Computed values

Calculations on a (010)-oriented surface of YNi2Si (space group Pnma, no. 62) (outermost layer Ni, subsurface YSi) with r²SCAN yield a mean in-plane tensile surface stress of 0.9 N/m.

With HSE, we obtain for Si-site P paired with Si-site B in hafnon (HfSiO4) a net magnetic moment of the defect with charge +2 of 2 Bohr magnetons, a net magnetic moment of the defect with charge +1 of 1 Bohr magnetons, a net magnetic moment of the defect with charge 0 of 0 Bohr magnetons and a net magnetic moment of the defect with charge -2 of 0 Bohr magnetons.

With r2SCAN+rVV10 with HSE06 band edges, we obtain for Cu-site Tm in CuAlBr4 (space group P-42c, no. 112) (Δμ from equilibrium with the host's decomposition products) a formation energy (charge +2, Fermi level at VBM) of 1.28 eV, a formation energy (charge +1, Fermi level at VBM) of 2.95 eV, a formation energy (charge 0, Fermi level at VBM) of 4.86 eV, a formation energy (charge -1, Fermi level at VBM) of 8.69 eV and a formation energy (charge -2, Fermi level at VBM) of 12.11 eV.

Calculations on a (001)-oriented surface of Ti3As (space group P42/n, no. 86) (outermost layer As (out of TiAs), subsurface Ti (out of TiAs) and Ti) with r²SCAN yield a mean in-plane tensile surface stress of 1.2 N/m.

With r2SCAN with HSE06 band edges, we obtain for O-site F in Bi7Ta3O18 (space group P1, no. 1) (Wyck. 1a, frac. coords. 0.32 0.47 0.93) a charge-state transition level (+/0) referenced to the VBM of 3.10 eV and a donor ionization energy (+/0) of 0.56 eV.

With r2SCAN+rVV10, we obtain for a (110)-oriented surface of Ba4Bi2O (space group I4mm, no. 107) (outermost layer a half-occupied layer of Ba, subsurface Ba2Bi2O) a mean in-plane tensile surface stress of 0.3 N/m.

With r2SCAN+rVV10 with HSE06 band edges, we obtain for a Mg vacancy defect in AgMg2AlTe4 (space group I-42m, no. 121) (remark: further charges may be stable) an unpaired electron number in the q = +2 state of 0.00, an unpaired electron number in the q = +1 state of 1, an unpaired electron number in the q = -1 state of 1 and an unpaired electron number in the q = -2 state of 0.00.

Calculations on a (210)-oriented surface of VFeP (space group Pnma, no. 62) (outermost layer P, subsurface V) with r²SCAN yield a work function φ of 4.6 eV.

With r2SCAN with HSE06 band edges, we obtain for Al-site Si in La3AlO6 (space group Cmc21, no. 36) (remark: further charges may be stable) an unpaired electron number in the q = +1 state of 0.00 and an unpaired electron number in the q = 0 state of 1.

Calculations on a Ga vacancy defect paired with an As vacancy defect in GaAs with HSE yield a charge-state transition level (+/0) referenced to the VBM of 0.07 eV, a donor ionization energy (+/0) of 1.27 eV, a charge-state transition level (0/2-) referenced to the VBM of 0.75 eV and a charge-state transition level (0/2-) under the CBM of 0.60 eV.

With HSE, we obtain for Zn-site Mg paired with antisite Ga on the Zn sublattice in InGaZnO4 (space group P2/m, no. 10) (compositionally ordered alloy) a binding energy E_b (E_F at the VBM, isolated defects minus complex) of 0.01 eV, a binding energy E_b (E_F at midgap, isolated defects minus complex) of 0.01 eV, a binding energy E_b (E_F at the CBM, isolated defects minus complex) of 0.01 eV and a binding energy E_b (neutral defects, isolated defects minus complex) of 0.01 eV.

With r²SCAN, we obtain for a (101)-oriented surface of CaAu2Si2 (space group I4/mmm, no. 139) (outermost layer Au, subsurface Si) a work function φ of 4.9 eV.